Computed values

interstitial C near the nitrided SiO2/4H-SiC(11-20) interface, 0.9 Å into the 4H-SiC from interface 2, bonded to 1 O at charge +2, bonded to 1 N + 3 Si at charge -2 by hybrid DFT (HSE06) (remark: one site in one model; this method missed its lab check; includes rebonding) → vertical (0 → -1) level relative to the valence band maximum of 4H-SiC 3.55 eV, Franck-Condon relaxation energy in charge state -1 after the vertical transition from 0 0.71 eV, vertical (-1 → 0) level relative to the valence band maximum of 4H-SiC 1.85 eV, Franck-Condon relaxation energy in charge state 0 after the vertical transition from -1 0.99 eV, configuration coordinate displacement ΔQ for the 0/-1 transition 3.4 amu^½ Å